## a-InGaZnO4 (low density, 5.53 g/cc), O atom (bonded to 2 In, 1 Ga and 1 Zn; 2.98 Å from the defect) at an O vacancy holding two H (charge 0; as two H on metals; the missing O was bonded to 2 In and 2 Zn; nearest metals In at 2.0 Å, Zn at 2.2 Å, In at 2.3 Å, Zn at 2.5 Å and Zn at 3.5 Å)
HSE06 on r²SCAN geometries results
remark: such values missed their lab check; a learned potential made the glass
¹⁷O quadrupolar coupling constant C_Q: -2.56 MHz